Langmuir–Hinshelwood step SiCl(a) + H(a) → HCl(a) + Si(a) on the Si-terminated (011) face of PtSi (cell edges ordered b < a < c) / RPBE//rev-vdW-DF2 (remark: not checked against measurements) / reaction energy E<sub>rxn</sub>, non-interacting separate adsorbates: 1.59 eV
gaseous PMe3 / PBE0-D3(BJ) / d(P-C), centre to ligand: 1.839 angstrom / IAO atomic charge at the P centre: 0.57 e / QTAIM atomic charge q(P) at the central atom: 1.55 e
SiMe2(NMe2)2 adsorbed on bare bixbyite In2O3(111), molecular adsorbate, areal density 0.56 nm⁻² / HSE06-D3//r²SCAN+rVV10 (remark: not checked against measurements) / ΔE<sub>ads</sub> (negative means binding): -1.82 eV
Be/Si co-substituted wurtzite GaN with cation-site fractions of 8.33% Be and 8.33% Si, zero pressure, one Ga<sub>40</sub>Be<sub>4</sub>Si<sub>4</sub>N<sub>48</sub> SQS / LDA (remark: the same calculation in r2SCAN+rVV10 missed its lab check) / high-frequency relative permittivity ε<sub>∞</sub> perpendicular to c: 5.50 / optical dielectric constant along the c-axis: 5.69
gas-phase DEA reaction ClF<sub>3</sub> + e⁻ → ClF<sub>2</sub> + F⁻ / CCSD(T)//ωB97X-D3(BJ) (remark: not checked against measurements) / 0 K thermochemical threshold energy: -1.39 eV
clean (110) surface of NiAl, surface Al atom (bonded to 6 Ni and 4 Al, and to Ni of the adsorbate; level with the adsorbate-free surface's top heavy atom) beside reacted Ni(CO)4 (split into C3NiO3 (on Al and Ni) and CO (on Ni)), at a coverage of 1.08/nm² / PBEsol ΔSCF on r²SCAN+rVV10 geometries (remark: its lab check passed, but had no case like this; other products may be lower) / ΔE<sub>B</sub>(Al 2p3/2) relative to the substrate line: 0.05 eV
V_O+H complex in a-InGaO with In:Ga = 1:5, average over sites / HISS (remark: a learned potential made the glass; not checked against measurements) / ΔE<sub>fill</sub> per H from H<sub>2</sub> gas, empty vacancy q = 0, filled vacancy q = +1, E<sub>F</sub> at CBM (negative = energetically favourable): 0.23 eV / ΔE<sub>fill</sub> per H from H<sub>2</sub> gas, empty vacancy q = +2, filled vacancy q = +1, E<sub>F</sub> at CBM (negative = energetically favourable): -1.42 eV
TS2 for H3PO4-assisted Si–N hydrolysis of Si(OH)3-NHSi(OH)3 (Si3N4 cluster model) in water, 3 further explicit waters, etchant at 1 mol/L, associative path; at this point: Si-N breaks and H transfer / B3LYP-D4/C-PCM (remark: a structure keeps a stray imaginary mode) / silicon–nitrogen separation along the bond to the leaving group: 2.482 angstrom / magnitude of the unstable-mode frequency: 157 cm⁻¹
an isolated pair of neutral Al and Ir atoms, lowest electronic state found, relative to the separate atoms / scalar-relativistic CCSD(T) (remark: not checked against measurements) / pair potential V(r) at r = 0.6 Å: 798.1 eV / pair potential V(r) at r = 0.7 Å: 471.5 eV / pair potential V(r) at r = 0.8 Å: 290.5 eV
a vacancy of O at the 180° domain wall on (010) in polar orthorhombic (Pca21) Hf0.5Zr0.5O2, with the tetragonal pattern reversed and the polar layers in register, which is locally Pbca, cations ordered in planes that alternate along c, at +1% biaxial strain across the polar axis, charge +2, defect at (0.25, 0.75, 0.25) of the non-polar parent's cell, 3-fold O site, one defect per 53 Å² of wall, wall moving with oxygen crossing the cation plane / PBEsol on r²SCAN+rVV10 geometries (remark: not checked against measurements) / activation energy for motion of an equal area of pristine domain wall: 0.762 eV
SiH2Cl adsorbed on Si-terminated tetragonal MoSi2(112) precovered with 4.0 N(CH3)2 per nm², periodic surface cell of 1.24 square nanometres / RPBE//rev-vdW-DF2 (remark: the same calculation in rev-vdW-DF2 missed its lab check on clean surfaces) / formation energy taking SiH<sub>4</sub>(g), HCl(g) and H<sub>2</sub>(g) as reference states: -0.17 eV
Ni2 Sc1 Si2 in I4/mmm, #139 / PBEsol (remark: not checked against measurements) / λ<sub>ep</sub>: 0.334 / transport electron-phonon coupling constant λ<sub>tr</sub> along a: 0.363 / transport EPC constant λ<sub>tr</sub> (c axis): 0.384 / ω<sub>log</sub>: 21.6 meV
a shorted capacitor of wurtzite GaN (0001) between B-ended ZrB2(0001) electrodes, 8 cation planes thick, AlB2-type ZrB2 strained to fit the film, abrupt single-domain model, at the interface that the polarization points away from / r²SCAN+rVV10 (remark: not checked against measurements) / areal density of N(film)–B(electrode) contacts: 11.4 per nm² / minimum distance between N in the film and B in the electrode: 1.59 angstrom / mean separation of film N and electrode B atoms in contact across the interface: 1.59 angstrom
adsorption layer of OH on the (210) facet of TiSi (silicon termination, cell edges b < c < a), periodic surface cell of 0.97 square nanometres / rev-vdW-DF2 (remark: at best metastable in rev-vdW-DF2) / work function at a coverage of 8.2 per nm²: 4.06 eV / average QTAIM (Bader) charge per adsorbate at 8.2 nm⁻²: -0.73 e / work function at a coverage of 10.3 per nm²: 3.77 eV / average QTAIM (Bader) charge per adsorbate at 10.3 nm⁻²: -0.75 e
low-density a-InGaZnO<sub>4</sub> (ρ = 5.24 g/cm³), Ga atom (with a share of the trapped electrons; neighbours O at 1.84, 2.00 and 2.08 Å; nearest metal Zn at 2.75 Å; 1.44 Å from the defect) at an O vacancy (charge 0; the missing O was bonded to 1 Ga and 2 Zn; nearest metals Ga at 1.4 Å, Zn at 1.6 Å, Zn at 2.4 Å, Zn at 3.2 Å and In at 3.5 Å) / r2SCAN (remark: not checked against measurements; a learned potential made the glass; with the core hole its sign may differ) / Ga 1s binding energy shift in the initial-state approximation, relative to the Ga mean in the pristine film: 0.29 eV / initial-state chemical shift of the Ga 1s XPS binding energy from the same atom's defect-free value: 0.10 eV
zinc-blende GeSi, Cd<sub>Si</sub> / r2SCAN / cadmium Bader net charge at a total defect charge of -1: 0.13 e / cadmium Bader net charge at a total defect charge of -2: 0.11 e
β-phase Si<sub>3</sub>N<sub>4</sub>(0001) covered by 6.0 OH and 6.0 NH per nm², tetrakis(dimethylamido)hafnium adsorbed on a full inhibitor layer of bis(dimethylamino)dimethylsilane (bound by SiMe2(NMe2)2 + H* → SiC4H12N* + C2H7N; 2.0 per nm²), 1.50 nm² periodic slab model / HSE06-D3(BJ)//r²SCAN+rVV10 (remark: not checked against measurements; the slab has a lower form) / molecular ΔE<sub>ads</sub> (negative for binding): -0.67 eV
gas-phase reaction Hf(NEtMe)(OMe)3 → HfH(OMe)3 + MeN=CHMe / transition-state theory on ωB97M(2)//PBE0-D3(BJ) (remark: not checked against measurements; the saddle lies below the separated products) / log10 of the first-order rate coefficient at the high-pressure limit, in s⁻¹, at 200 °C: -6.2 / log10 of the first-order rate coefficient at the high-pressure limit, in s⁻¹, at 300 °C: -2.9 / log10 of the first-order rate coefficient at the high-pressure limit, in s⁻¹, at 400 °C: -0.6
copper in Fm-3m, #225, Mn on Cu's site at the 1/2⟨110⟩ edge dislocation, Burgers vector b = 1/2⟨110⟩, ξ = ⟨112⟩, glide on (111), linear defect density of 1 per 8.7 Å / PBEsol / shortest interatomic distance to Mn at the core: 2.47 angstrom / net charge of Mn at the dislocation core from Löwdin population analysis: 0.25 e / Hirshfeld magnetic moment of Mn at the dislocation core: 3.51 μB / distance from the dislocation core center to the most stable site: 4.3 angstrom / excess Voronoi cell volume at its preferred segregation site in the solute-free core: 5.9 %
beta-gallium sesquioxide, H<sub>i</sub>-V<sub>O</sub> pair, O site with 3 Ga ligands, mean bond length 1.91 Å, net spin moment 0 μB when the charge is +3 and 1 μB when it is +2, metastable geometry at charge +3 / r2SCAN (remark: it has rearranged away from the named sites; one charge is never the lowest (negative U); the pair isn't bound at some charges; such values missed their lab check) / energy released on relaxing charge state +3 from the equilibrium geometry of charge state +2 to its own: 1.61 eV
[Pt(SO<sub>4</sub>)(H<sub>2</sub>O)<sub>3</sub>] (solvent: water), square planar, singlet, ligand bound by 1 sulfuryl O; ligand, in any protonation state: sulfate / B3LYP-D4/C-PCM with 12 explicit outer waters / mean bond length from Pt to the ligand's sulfuryl O: 2.031 Å / mean Pt–O(water) bond distance: 2.048 angstrom / number of hydrogen bonds donated to outer-sphere water molecules: 5 / n<sub>HB</sub> accepted from outer-shell waters: 6
isolated Br⁰–Hf⁰ atom pair, unrestricted formalism, lowest electronic state obtained / scalar-relativistic r²SCAN / ⟨S²⟩ value at R = 0.8 Å: 0.75 / ⟨S²⟩ value at R = 0.9 Å: 0.75 / ⟨S²⟩ value at R = 1 Å: 0.78 / ⟨S²⟩ value at R = 1.1 Å: 0.84 / ⟨S²⟩ value at R = 1.2 Å: 3.77 / ⟨S²⟩ value at R = 1.3 Å: 3.76
amorphous Al<sub>2</sub>O<sub>3</sub> sandwiched between TaN(001) electrodes with 4.8 additional O atoms/nm², O atom (bonded to 1 Al at 1.73 Å and 1 Ta at 1.85 Å with an angle of 129°; 1.9 Å into the amorphous Al2O3 from the electrode's outer plane) in a stack / PBEsol ΔSCF on r²SCAN geometries (remark: atoms' shifts narrowly missed their lab check; one small model of the interface; the stack has a lower, rebuilt form; the shift's zero is unsure by a few tenths of an eV) / O 1s core-level shift with respect to the mean binding energy in a-Al<sub>2</sub>O<sub>3</sub> 3–5.5 Å from the metal: -1.52 eV / initial-state O 1s binding-energy shift, referenced to the average in the a-Al<sub>2</sub>O<sub>3</sub> at 3–5.5 Å from the metal: -0.22 eV / final-state (relaxation) component of the O 1s chemical shift referenced to the mean peak position in amorphous Al<sub>2</sub>O<sub>3</sub> at 3 to 5.5 Å from the metal: -1.30 eV
otherwise H-passivated 4H-SiC(0001) surface with bilayer-high steps, reaction BH2* → BH* + H* (decomposition of an adsorbed fragment; the group's H moves to a surface C atom that is two bonds from its site) at two neighbouring atoms of a step's edge (C-BH2 and bare C), 2.62 nm² simulation cell / r²SCAN+rVV10 (remark: this method missed its lab check on barriers) / E<sub>act</sub>: 0.89 eV